1. ZrGd<sub>2</sub>O<sub>5</sub> (Cmcm), temperature: 300, mass of: Gd, mass: 55.9: Boltzmann equation in r2SCAN, with Gd's mass set to 55.9 (remark: without scattering by spins) b-axis lattice thermal conductivity at 300 K (BTE, r2SCAN) with the atomic mass of one element changed 7.18 W/m·K, lattice thermal conductivity along the c axis at 300 K (BTE, r2SCAN, one element's mass modified) 11.09 W/m·K
2. RhGdTe (F-43m), temperature: 300, mass of: Rh, mass: 25.0: Boltzmann equation in r2SCAN, with Rh's mass set to 25 (remark: without scattering by spins) b-axis lattice thermal conductivity at 300 K (BTE, r2SCAN) with the atomic mass of one element changed 9.42 W/m·K, lattice thermal conductivity along the c axis at 300 K (BTE, r2SCAN, one element's mass modified) 9.42 W/m·K
3. CrIn<sub>3</sub>O<sub>6</sub> (R-3), temperature: 300, grain: 20, mass of: Cr, mass: 115.0: Boltzmann equation in r2SCAN, with Cr's mass set to 115 (remark: without scattering by spins) b-axis lattice thermal conductivity at 300 K (BTE, r2SCAN) with the atomic mass of one element changed 15.52 W/m·K, lattice thermal conductivity along the c axis at 300 K (BTE, r2SCAN, one element's mass modified) 13.19 W/m·K, average lattice thermal conductivity at 300 K for a grain size of 20 nm (BTE, r2SCAN, atomic mass of one element modified) 3.78 W/m·K
4. InZnSbSe (R3m), temperature: 300, mass of: Sb, mass: 74.9: Boltzmann equation in r2SCAN+rVV10, with Sb's mass set to 74.9 (remark: without scattering by electrons) b-axis lattice thermal conductivity at 300 K (BTE, r2SCAN) with the atomic mass of one element changed 3.69 W/m·K, lattice thermal conductivity along the c axis at 300 K (BTE, r2SCAN, one element's mass modified) 3.87 W/m·K
5. Y2SiTe (R-3m), temperature: 300, mass of: Si, mass: 69.7: Boltzmann equation in r2SCAN, with Si's mass set to 69.7 (remark: without scattering by electrons; metallic, and in good metals electrons carry most of the heat; the lattice part leaves out scattering by electrons, so may be too high) b-axis lattice thermal conductivity at 300 K (BTE, r2SCAN) with the atomic mass of one element changed 12.87 W/m·K, lattice thermal conductivity along the c axis at 300 K (BTE, r2SCAN, one element's mass modified) 13.19 W/m·K
6. WYN<sub>2</sub> (P-1), temperature: 300, grain: 20, mass of: N, mass: 56.0: Boltzmann equation in r2SCAN, with N's mass set to 56 (remark: without scattering by electrons) b-axis lattice thermal conductivity at 300 K (BTE, r2SCAN) with the atomic mass of one element changed 7.73 W/m·K, lattice thermal conductivity along the c axis at 300 K (BTE, r2SCAN, one element's mass modified) 8.39 W/m·K, average lattice thermal conductivity at 300 K for a grain size of 20 nm (BTE, r2SCAN, atomic mass of one element modified) 3.28 W/m·K
7. AuSc<sub>3</sub>N (Imma), temperature: 300, grain: 20, mass of: Au, mass: 45.0: Boltzmann equation in r2SCAN, with Au's mass set to 45 (remark: without scattering by electrons; metallic, and in good metals electrons carry most of the heat; the lattice part leaves out scattering by electrons, so may be too high) b-axis lattice thermal conductivity at 300 K (BTE, r2SCAN) with the atomic mass of one element changed 7.26 W/m·K, lattice thermal conductivity along the c axis at 300 K (BTE, r2SCAN, one element's mass modified) 7.69 W/m·K, average lattice thermal conductivity at 300 K for a grain size of 20 nm (BTE, r2SCAN, atomic mass of one element modified) 3.91 W/m·K
8. InSc<sub>2</sub>O (Cmcm), temperature: 300, grain: 20, mass of: In, mass: 37.7: Boltzmann equation in r2SCAN, with In's mass set to 37.7 (remark: without scattering by electrons; metallic, and in good metals electrons carry most of the heat; the lattice part leaves out scattering by electrons, so may be too high) b-axis lattice thermal conductivity at 300 K (BTE, r2SCAN) with the atomic mass of one element changed 6.53 W/m·K, lattice thermal conductivity along the c axis at 300 K (BTE, r2SCAN, one element's mass modified) 21.12 W/m·K, average lattice thermal conductivity at 300 K for a grain size of 20 nm (BTE, r2SCAN, atomic mass of one element modified) 7.08 W/m·K
9. CaFeO4 (I41/a), temperature: 300, mass of: Ca, mass: 87.6: Boltzmann equation in r2SCAN, with Ca's mass set to 87.6 (remark: without scattering by spins) b-axis lattice thermal conductivity at 300 K (BTE, r2SCAN) with the atomic mass of one element changed 3.10 W/m·K, lattice thermal conductivity along the c axis at 300 K (BTE, r2SCAN, one element's mass modified) 1.85 W/m·K
10. Zr<sub>3</sub>In<sub>2</sub>Te<sub>6</sub> (C2/m), temperature: 300, mass of: In, mass: 12.0: Boltzmann equation in r2SCAN, with In's mass set to 12 (remark: without scattering by electrons; metallic, and in good metals electrons carry most of the heat; the lattice part leaves out scattering by electrons, so may be too high) b-axis lattice thermal conductivity at 300 K (BTE, r2SCAN) with the atomic mass of one element changed 1.11 W/m·K, lattice thermal conductivity along the c axis at 300 K (BTE, r2SCAN, one element's mass modified) 0.57 W/m·K
11. PbBe<sub>2</sub>GeSb<sub>4</sub> (I-4), temperature: 300, mass of: Pb, mass: 118.7: Boltzmann equation in r2SCAN, with Pb's mass set to 118.7 (remark: without scattering by electrons; metallic, and in good metals electrons carry most of the heat; the lattice part leaves out scattering by electrons, so may be too high) b-axis lattice thermal conductivity at 300 K (BTE, r2SCAN) with the atomic mass of one element changed 18.02 W/m·K, lattice thermal conductivity along the c axis at 300 K (BTE, r2SCAN, one element's mass modified) 14.60 W/m·K
12. CrYB<sub>4</sub> (Pbam), temperature: 300, mass of: B, mass: 70.0: Boltzmann equation in r2SCAN, with B's mass set to 70 (remark: without scattering by electrons or spins) b-axis lattice thermal conductivity at 300 K (BTE, r2SCAN) with the atomic mass of one element changed 20.74 W/m·K, lattice thermal conductivity along the c axis at 300 K (BTE, r2SCAN, one element's mass modified) 20.12 W/m·K